Simulation summary

α-cristobalite SiO2(101) at a hydroxyl coverage of 4.9 nm⁻² (one OH per silanol Si), reaction O-AlCl(OH)* + H2O → O-Al(OH)2* + HCl (co-reactant's ligand exchange; following O-H* + AlCl3 → O-AlCl2* + HCl and then O-AlCl2* + H2O → O-AlCl(OH)* + HCl; the grafted Al is bonded to one O and one OH of the surface), 1.63 nm² cell
functional: transition-state theory on rev-vdW-DF2//r²SCAN+rVV10
remark: r2SCAN+rVV10 missed its lab check on barriers; a higher saddle may lie on the way; the products lie above the transition state
lg(k/s⁻¹) for passage over the barrier from the adsorbed state at 400 °C: 5.5